Computed values

BHI2 on Mo(110); optB88-vdW//rev-vdW-DF2 (remark: the same calculation in rev-vdW-DF2 missed its lab check on binding energies; some starts fell apart, so it may be short-lived); harmonic free energy of adsorption at 10 Pa (200 °C): -0.09 eV; harmonic free energy of adsorption at 10 Pa (300 °C): 0.17 eV; harmonic free energy of adsorption at 10 Pa (400 °C): 0.42 eV
MoOCl adsorbed on Si-terminated tetragonal MoSi2(112); r2SCAN+rVV10//rev-vdW-DF2 (remark: the same calculation in rev-vdW-DF2 missed its lab check on binding energies); harmonic free energy of adsorption at 10 Pa (200 °C): -4.28 eV; harmonic free energy of adsorption at 10 Pa (300 °C): -3.98 eV; harmonic free energy of adsorption at 10 Pa (400 °C): -3.69 eV
CH3C(CH2)OH on Ni/Si-terminated NiSi(111); rev-vdW-DF2 (remark: this method missed its lab check on binding energies); harmonic free energy of adsorption at 10 Pa (200 °C): -0.33 eV; harmonic free energy of adsorption at 10 Pa (300 °C): -0.04 eV; harmonic free energy of adsorption at 10 Pa (400 °C): 0.25 eV
C(CHCH3)CHCHCHCH ring adsorbed on Ru(10-11); rev-vdW-DF2 (remark: this method missed its lab check on binding energies); harmonic free energy of adsorption at 10 Pa (200 °C): -2.57 eV; harmonic free energy of adsorption at 10 Pa (300 °C): -2.26 eV; harmonic free energy of adsorption at 10 Pa (400 °C): -1.96 eV
Al(C2H5)2(EtCp) adsorbed on Al/Ir-terminated IrAl(110); r2SCAN+rVV10//rev-vdW-DF2 (remark: the same calculation in rev-vdW-DF2 missed its lab check on binding energies); harmonic free energy of adsorption at 10 Pa (200 °C): -2.25 eV; harmonic free energy of adsorption at 10 Pa (300 °C): -1.89 eV; harmonic free energy of adsorption at 10 Pa (400 °C): -1.54 eV
Al(dmap)Cl2 adsorbed on Al/Ni-terminated NiAl(110), dmap: 1-dimethylamino-2-propoxide; rev-vdW-DF2 (remark: this method missed its lab check on binding energies; an adsorbate has partly split); harmonic free energy of adsorption at 10 Pa (200 °C): -0.34 eV; harmonic free energy of adsorption at 10 Pa (300 °C): -0.06 eV; harmonic free energy of adsorption at 10 Pa (400 °C): 0.22 eV
CH3CCC(CH3)O surface species on a RuAl(100) slab with aluminum termination; RPBE//rev-vdW-DF2 (remark: the same calculation in rev-vdW-DF2 missed its lab check on binding energies); harmonic free energy of adsorption at 10 Pa (200 °C): -0.42 eV; harmonic free energy of adsorption at 10 Pa (300 °C): -0.12 eV; harmonic free energy of adsorption at 10 Pa (400 °C): 0.18 eV
C6H6 adsorbed on C49 TiSi2(021) with Si termination (a < c < b setting); optB88-vdW//rev-vdW-DF2 (remark: the same calculation in rev-vdW-DF2 missed its lab check on binding energies); harmonic free energy of adsorption at 10 Pa (200 °C): 0.53 eV; harmonic free energy of adsorption at 10 Pa (300 °C): 0.75 eV; harmonic free energy of adsorption at 10 Pa (400 °C): 0.96 eV
Zn atom adsorbed on the W(110) surface; rev-vdW-DF2 (remark: this method missed its lab check on binding energies); harmonic free energy of adsorption at 10 Pa (200 °C): -0.55 eV; harmonic free energy of adsorption at 10 Pa (300 °C): -0.35 eV; harmonic free energy of adsorption at 10 Pa (400 °C): -0.15 eV
Rh(MeCp)(chd) adsorbed on Rh(111), chd: 1,3-cyclohexadiene; r2SCAN+rVV10//rev-vdW-DF2 (remark: the same calculation in rev-vdW-DF2 missed its lab check on binding energies; the slab's lower magnetic state isn't used); harmonic free energy of adsorption at 10 Pa (200 °C): -0.45 eV; harmonic free energy of adsorption at 10 Pa (300 °C): -0.18 eV; harmonic free energy of adsorption at 10 Pa (400 °C): 0.09 eV
adsorbed F atom on CoAl(110) with mixed Al–Co termination; RPBE//rev-vdW-DF2 (remark: the same calculation in rev-vdW-DF2 missed its lab check on binding energies); harmonic free energy of adsorption at 10 Pa (200 °C): -3.20 eV; harmonic free energy of adsorption at 10 Pa (300 °C): -2.99 eV; harmonic free energy of adsorption at 10 Pa (400 °C): -2.79 eV
HCl on Cu(111); rev-vdW-DF2 (remark: this method missed its lab check on binding energies); harmonic free energy of adsorption at 10 Pa (200 °C): 0.71 eV; harmonic free energy of adsorption at 10 Pa (300 °C): 0.89 eV; harmonic free energy of adsorption at 10 Pa (400 °C): 1.07 eV
SiCl3CH2CHCH2 on Co/Si-terminated CoSi(100); r2SCAN+rVV10//rev-vdW-DF2 (remark: the same calculation in rev-vdW-DF2 missed its lab check on binding energies; an adsorbed state has a lower form, perhaps behind a barrier; the slab's lower magnetic state isn't used); harmonic free energy of adsorption at 10 Pa (200 °C): -0.34 eV; harmonic free energy of adsorption at 10 Pa (300 °C): -0.04 eV; harmonic free energy of adsorption at 10 Pa (400 °C): 0.26 eV
PF3 adspecies on the Si-terminated (011) surface of PtSi (cell axes b < a < c); rev-vdW-DF2 (remark: this method missed its lab check on binding energies); harmonic free energy of adsorption at 10 Pa (200 °C): 0.83 eV; harmonic free energy of adsorption at 10 Pa (300 °C): 1.08 eV; harmonic free energy of adsorption at 10 Pa (400 °C): 1.33 eV
SiH2I2/δ-Ni2Si(100) (Ni-terminated, axes b < a < c); optB88-vdW//rev-vdW-DF2 (remark: the same calculation in rev-vdW-DF2 missed its lab check on binding energies; an adsorbate has partly split; some starts fell apart, so it may be short-lived); harmonic free energy of adsorption at 10 Pa (200 °C): -1.17 eV; harmonic free energy of adsorption at 10 Pa (300 °C): -0.90 eV; harmonic free energy of adsorption at 10 Pa (400 °C): -0.63 eV
Al(CH3)Br2 adsorbed on Al/Sc-terminated Al3Sc(111); optB88-vdW//rev-vdW-DF2 (remark: the same calculation in rev-vdW-DF2 missed its lab check on binding energies; some starts fell apart, so it may be short-lived); harmonic free energy of adsorption at 10 Pa (200 °C): -0.64 eV; harmonic free energy of adsorption at 10 Pa (300 °C): -0.38 eV; harmonic free energy of adsorption at 10 Pa (400 °C): -0.13 eV
SiH3OH adsorbed on Si-terminated tetragonal WSi2(112); optB88-vdW//rev-vdW-DF2 (remark: the same calculation in rev-vdW-DF2 missed its lab check on binding energies); harmonic free energy of adsorption at 10 Pa (200 °C): 0.61 eV; harmonic free energy of adsorption at 10 Pa (300 °C): 0.85 eV; harmonic free energy of adsorption at 10 Pa (400 °C): 1.09 eV
AlH2Cp adsorbed on Al-terminated θ-CuAl2(001); RPBE//rev-vdW-DF2 (remark: the same calculation in rev-vdW-DF2 missed its lab check on binding energies); harmonic free energy of adsorption at 10 Pa (200 °C): 0.23 eV; harmonic free energy of adsorption at 10 Pa (300 °C): 0.50 eV; harmonic free energy of adsorption at 10 Pa (400 °C): 0.76 eV
HI* on Si-terminated HfSi(210) (cell axes b < c < a); RPBE//rev-vdW-DF2 (remark: the same calculation in rev-vdW-DF2 missed its lab check on binding energies); harmonic free energy of adsorption at 10 Pa (200 °C): 0.82 eV; harmonic free energy of adsorption at 10 Pa (300 °C): 1.03 eV; harmonic free energy of adsorption at 10 Pa (400 °C): 1.25 eV
NO surface species on a TaSi2(10-12) slab with silicon termination; r2SCAN+rVV10//rev-vdW-DF2 (remark: the same calculation in rev-vdW-DF2 missed its lab check on binding energies; the surface itself rearranges); harmonic free energy of adsorption at 10 Pa (200 °C): -1.64 eV; harmonic free energy of adsorption at 10 Pa (300 °C): -1.38 eV; harmonic free energy of adsorption at 10 Pa (400 °C): -1.13 eV
adsorbed I atom on RhAl(110) with mixed Al–Rh termination; rev-vdW-DF2 (remark: this method missed its lab check on binding energies); harmonic free energy of adsorption at 10 Pa (200 °C): -2.14 eV; harmonic free energy of adsorption at 10 Pa (300 °C): -1.93 eV; harmonic free energy of adsorption at 10 Pa (400 °C): -1.73 eV
Al[CH3CH(CH2)CH3]3 adsorbate on the Al-terminated Al3Ti(110) slab; r2SCAN+rVV10//rev-vdW-DF2 (remark: the same calculation in rev-vdW-DF2 missed its lab check on binding energies); harmonic free energy of adsorption at 10 Pa (200 °C): 0.36 eV; harmonic free energy of adsorption at 10 Pa (300 °C): 0.67 eV; harmonic free energy of adsorption at 10 Pa (400 °C): 0.97 eV
Si2H6 adspecies on the Si-terminated (011) surface of IrSi (cell axes b < a < c); rev-vdW-DF2 (remark: this method missed its lab check on binding energies; some starts fell apart, so it may be short-lived); harmonic free energy of adsorption at 10 Pa (200 °C): 0.66 eV; harmonic free energy of adsorption at 10 Pa (300 °C): 0.88 eV; harmonic free energy of adsorption at 10 Pa (400 °C): 1.11 eV
Co(CH2CHCH2)(CO)3 adsorbed on Co/Si-terminated CoSi2(110); r2SCAN+rVV10//rev-vdW-DF2 (remark: the same calculation in rev-vdW-DF2 missed its lab check on binding energies); harmonic free energy of adsorption at 10 Pa (200 °C): 0.67 eV; harmonic free energy of adsorption at 10 Pa (300 °C): 0.93 eV; harmonic free energy of adsorption at 10 Pa (400 °C): 1.19 eV
SiHF3 on Ir(211); optB88-vdW//rev-vdW-DF2 (remark: the same calculation in rev-vdW-DF2 missed its lab check on binding energies); harmonic free energy of adsorption at 10 Pa (200 °C): 0.75 eV; harmonic free energy of adsorption at 10 Pa (300 °C): 0.96 eV; harmonic free energy of adsorption at 10 Pa (400 °C): 1.17 eV
cyclo-[CH(SiCl3)CHCHCHCH] on Si-terminated Mo3Si(110); r2SCAN+rVV10//rev-vdW-DF2 (remark: the same calculation in rev-vdW-DF2 missed its lab check on binding energies); harmonic free energy of adsorption at 10 Pa (200 °C): 0.59 eV; harmonic free energy of adsorption at 10 Pa (300 °C): 0.89 eV; harmonic free energy of adsorption at 10 Pa (400 °C): 1.17 eV